crystal; system; functional; remark; result
the reaction SiF4* → SiF3* + F* on Si-terminated Mo3Si(110); -; RPBE//rev-vdW-DF2; not checked against measurements; ΔE of reaction with adsorbates at infinite separation -0.26 eV
substitutional nitrogen impurity (N_O) in amorphous In-Ga-Zn-O of composition In:Ga:Zn = 10:1:1; O site, d(Ga–O) = 1.84, 1.86 Å and d(Zn–O) = 1.94 Å in the defect-free cell; HISS; "a learned potential made the glass; not checked against measurements, and a related check on crystals missed; a single hole may be bound too weakly; one site in one model; includes a lasting rearrangement of the glass"; effective electron correlation energy (U) 0.22 eV
gas-phase reaction Sn(CF3)Cl3 → SnCl3 + CF3; -; CCSD(T)//PBE0-D3(BJ); -; bond dissociation enthalpy at 298 K 240.5 kJ/mol
the gas-phase silylation HfCl4 + Si2H6 → Hf(SiH3)Cl3 + SiH3Cl; -; PW6B95-D3(BJ)//ωB97X-D3(BJ); not checked against measurements; activation enthalpy ΔH‡ at 298 K for the singlet pathway from isolated reactants 134.6 kJ/mol
bare Mo(110); "MoO2Cl2 adsorbed on a full inhibitor layer of 1,2,4-triazole (bound by triazole → C2H3N3*; 2.6 per nm²), less one molecule per cell,, 1.54 nm² cell"; rev-vdW-DF2//r2SCAN+rVV10; not checked against measurements; ΔE_ads for the molecularly adsorbed state (negative = stable) -4.64 eV
Si(100)-(2×1), with one H on each dimer atom; band of the twist of CH2 bonded to C and N (3 modes per cell) at the reacting site after the step Si-H* + Hf(NEtMe)4 → Si-Hf(NEtMe)3* + HNEtMe, 1.2 nm² cell; rev-vdW-DF2; the product may have lower forms; harmonic freq. (intensity-weighted avg.) 1291 cm-1
CCN_ad → C2_ad + N_ad on RhSi(011) (MnP-type, Si-terminated, axes b < a < c); -; harmonic transition-state theory on RPBE//rev-vdW-DF2; -; "decadic logarithm of the forward rate coefficient in s⁻¹ at 200 °C -14.4; decadic logarithm of the forward rate coefficient in s⁻¹ at 300 °C -9.6; decadic logarithm of the forward rate coefficient in s⁻¹ at 400 °C -6.3; log10(k_rev/s⁻¹) at 300 °C, per site at unit coverages 1.3"
a-InGaZnO4; "Ga atom (neighbours O at 1.80, 1.86 and 1.98 Å; H at 1.55 Å; nearest metal Zn at 2.77 Å; 1.55 Å from the defect) at an O vacancy holding one H (charge -1; as H on metal; the missing O was bonded to 2 Ga and 1 Zn; nearest metals Ga at 1.6 Å, Zn at 1.6 Å, Ga at 1.9 Å, Zn at 3.6 Å and Ga at 3.8 Å)"; r2SCAN ΔSCF; "not checked against measurements; a learned potential made the glass; metals trap two of the electrons, and in HSE06 such forms are almost never as stable as charge +1; includes a lasting rearrangement of the glass; without the cell's charged background, about 0.2 eV higher per unit of positive charge"; ΔBE(Ga 2p) relative to the Ga mean in the defect-free film -0.26 eV